DFT results

| crystal | space group | case | functional | remark | result |
|---|---|---|---|---|---|
| Li2NbBiO6 | R3 | - | PW91 | - | orientationally averaged effective hole mass (harmonic average) 2.124 m₀ |
| Ba2LaNbO6 | Pmm2 | - | DFT-PBEsol | doubtful | orientationally averaged effective hole mass (harmonic average) 2.413 m₀ |
| ordered AlSe0.5S0.5 | No. 160 | - | PBE+D3 | - | orientationally averaged effective hole mass (harmonic average) 0.559 m₀ |
| hafnium germanate | No. 115 | - | DFT-PBE | doubtful | orientationally averaged effective hole mass (harmonic average) 1.692 m₀ |
| ordered La2Hf0.5Ti1.5O7 | No. 166 | -1.2% biaxial strain in the (0001) plane | DFT-PBE | - | orientationally averaged effective hole mass (harmonic average) 0.674 m₀; energy relative to the unstrained structure 4.098 meV per atom; mean in-plane normal stress in the tension-positive convention -3.940 GPa |
| InGaS2 | P-6m2 | - | r2SCAN+D3(BJ) | - | orientationally averaged effective hole mass (harmonic average) 0.411 m₀ |
| ordered InTe0.5Se0.5 | No. 160 | - | mBJ | - | orientationally averaged effective hole mass (harmonic average) 0.224 m₀ |
| LiBiZr2Se6 | No. 25 | at 1.5 GPa | DFT-PBEsol | - | orientationally averaged effective hole mass (harmonic average) 0.635 m₀ |
| Rb5AgTe3 | No. 189 | - | PBE+D3(BJ) | doubtful | orientationally averaged effective hole mass (harmonic average) 3.013 m₀ |
| TiPt2S2Se4 | - | 2D sheet, +2% uniaxial strain along a shortest lattice vector | DFT (LDA) | - | orientationally averaged effective hole mass (harmonic average) 0.353 m₀ |
| ordered AlAs0.5Sb0.5 | No. 160 | - | DFT (LDA) | - | orientationally averaged effective hole mass (harmonic average) 0.196 m₀; VRH shear modulus G 34.03 GPa; E_Hill 86.59 GPa; C11 114.0 GPa; C12 39.70 GPa |
| GeSiO4 | C2221 | -1% uniaxial strain along [001] | DFT-PBEsol | - | orientationally averaged effective hole mass (harmonic average) 2.530 m₀; energy relative to the unstrained structure 0.296 meV per atom; σ (uniaxial, tension positive) -0.413 GPa |